Computed values

## tetragonal BaAu2Sn2 (#129)
r²SCAN results
density ρ: 9.69 g/cm3
E_compound − E_competing phases: -37 meV atom⁻¹
atomization energy per atom: 3.69 eV per atom
electronic density of states at the Fermi level N(E_F): 0.43 per eV per atom

## KPrSe2 (R-3m)
r2SCAN+rVV10 results
density ρ: 4.52 g/cm3
E_compound − E_competing phases: -153 meV atom⁻¹

## orthorhombic ScCoGa (#62)
r²SCAN results
density ρ: 6.07 g/cm3
E_compound − E_competing phases: 36 meV atom⁻¹
atomization energy per atom: 4.34 eV per atom
electronic density of states at the Fermi level N(E_F): 0.65 per eV per atom

## La2Ir2O7 (Cmc21)
r²SCAN results
density ρ: 8.98 g/cm3
E_compound − E_competing phases: 114 meV atom⁻¹
atomization energy per atom: 5.93 eV per atom
electronic density of states at the Fermi level N(E_F): 0.31 per eV per atom

## monoclinic Na5(CN2)2 (#12)
r2SCAN+rVV10 results
density ρ: 2.04 g/cm3
E_compound − E_competing phases: 34 meV atom⁻¹
atomization energy per atom: 4.18 eV per atom
electronic density of states at the Fermi level N(E_F): 0.06 per eV per atom

## YWMoO6 (Pna21)
r2SCAN+U+rVV10 results
density ρ: 7.05 g/cm3

## triclinic PbHf4Zr3O16 (#1)
r²SCAN results
density ρ: 8.78 g/cm3
E_compound − E_competing phases: 31 meV atom⁻¹
atomization energy per atom: 7.18 eV per atom

## Sc2Mg7Sn (P4/mmm)
r²SCAN results
density ρ: 2.77 g/cm3
E_compound − E_competing phases: 63 meV atom⁻¹
atomization energy per atom: 2.47 eV per atom
electronic density of states at the Fermi level N(E_F): 0.54 per eV per atom

## tetragonal Li2SrOsSi (#129)
r²SCAN results
density ρ: 4.68 g/cm3
E_compound − E_competing phases: 46 meV atom⁻¹
atomization energy per atom: 3.80 eV per atom
electronic density of states at the Fermi level N(E_F): 0.59 per eV per atom

## hexagonal KMg2Be5P5 (#194)
r2SCAN+rVV10 results
density ρ: 2.31 g/cm3
E_compound − E_competing phases: 85 meV atom⁻¹
atomization energy per atom: 3.71 eV per atom

## monoclinic Y4In2Se7 (#11)
r²SCAN results
density ρ: 5.03 g/cm3
E_compound − E_competing phases: 82 meV atom⁻¹
atomization energy per atom: 4.72 eV per atom

## monoclinic Ca2RuCl6 (#12)
r²SCAN results
density ρ: 2.82 g/cm3
E_compound − E_competing phases: 86 meV atom⁻¹
atomization energy per atom: 4.00 eV per atom

## triclinic Y12Co4H (#1)
r²SCAN results
density ρ: 5.07 g/cm3
atomization energy per atom: 4.24 eV per atom
electronic density of states at the Fermi level N(E_F): 0.912 per eV per atom

## tetragonal W2ReGa (#129)
r²SCAN results
density ρ: 17.11 g/cm3
E_compound − E_competing phases: -4 meV atom⁻¹
atomization energy per atom: 6.64 eV per atom
electronic density of states at the Fermi level N(E_F): 0.26 per eV per atom

## orthorhombic SrCa2Al2N4 (#52)
r²SCAN results
density ρ: 3.55 g/cm3
E_compound − E_competing phases: 12 meV atom⁻¹
atomization energy per atom: 4.87 eV per atom

## orthorhombic Na2BiCu4O8 (#72)
r2SCANh results
density ρ: 5.82 g/cm3
E_compound − E_competing phases: 66 meV atom⁻¹

## LiSbSeS (Cc)
r2SCAN+rVV10 results
density ρ: 4.45 g/cm3
E_compound − E_competing phases: 17 meV atom⁻¹
atomization energy per atom: 3.30 eV per atom

## NaSr4GaAs2Te3 (C2/c)
r2SCAN+rVV10 results
density ρ: 4.69 g/cm3
E_compound − E_competing phases: 26 meV atom⁻¹
atomization energy per atom: 3.81 eV per atom

## monoclinic FeCo2Ge4 (#12)
r²SCAN results
density ρ: 7.60 g/cm3
E_compound − E_competing phases: 172 meV atom⁻¹
atomization energy per atom: 4.17 eV per atom

## monoclinic Pb4PtIr3O14 (#12)
r²SCAN results
density ρ: 10.96 g/cm3
E_compound − E_competing phases: 30 meV atom⁻¹
atomization energy per atom: 4.58 eV per atom
electronic density of states at the Fermi level N(E_F): 0.40 per eV per atom

## Na2LiSb (F-43m)
r2SCAN+rVV10 results
density ρ: 3.20 g/cm3
E_compound − E_competing phases: 34 meV atom⁻¹
atomization energy per atom: 2.26 eV per atom

## LiZn3InS5 (P1)
r²SCAN results
density ρ: 3.83 g/cm3
E_compound − E_competing phases: 22 meV atom⁻¹
atomization energy per atom: 3.34 eV per atom

## rhombohedral CsZr3N4 (#166)
r²SCAN results
density ρ: 6.52 g/cm3
E_compound − E_competing phases: 50 meV atom⁻¹
atomization energy per atom: 6.14 eV per atom
electronic density of states at the Fermi level N(E_F): 0.20 per eV per atom

## orthorhombic BaCu2O4 (#65)
r2SCAN+rVV10 results
density ρ: 5.09 g/cm3
E_compound − E_competing phases: -59 meV atom⁻¹
atomization energy per atom: 4.60 eV per atom

## orthorhombic Cd5Ga6O14 (#36)
r²SCAN results
density ρ: 6.07 g/cm3
E_compound − E_competing phases: 39 meV atom⁻¹
atomization energy per atom: 4.21 eV per atom

## tetragonal Ta5O8 (#83)
r2SCAN+rVV10 results
density ρ: 9.82 g/cm3
E_compound − E_competing phases: 70 meV atom⁻¹
atomization energy per atom: 7.62 eV per atom
electronic density of states at the Fermi level N(E_F): 0.30 per eV per atom

## Sc15N17 (I4mm)
r2SCAN+rVV10 results
density ρ: 4.15 g/cm3
E_compound − E_competing phases: 178 meV atom⁻¹
atomization energy per atom: 6.46 eV per atom

## tetragonal KBa4O4 (#87), NSP calculation
r²SCAN results
density ρ: 4.87 g/cm3
atomization energy per atom: 4.60 eV per atom
electronic density of states at the Fermi level N(E_F): 0.274 per eV per atom

## orthorhombic NaMnAlO4 (#59)
r²SCAN results
density ρ: 3.64 g/cm3
E_compound − E_competing phases: -16 meV atom⁻¹
atomization energy per atom: 5.27 eV per atom

## tetragonal K5(CN2)2Br (#139)
r2SCAN+rVV10 results
density ρ: 2.51 g/cm3
E_compound − E_competing phases: 22 meV atom⁻¹
atomization energy per atom: 4.23 eV per atom

## La3VO7 (P63)
r²SCAN results
density ρ: 5.85 g/cm3
E_compound − E_competing phases: 18 meV atom⁻¹
atomization energy per atom: 6.75 eV per atom

## KSbO2 (C2/c)
r2SCAN+rVV10 results
density ρ: 4.43 g/cm3
E_compound − E_competing phases: -34 meV atom⁻¹
atomization energy per atom: 4.05 eV per atom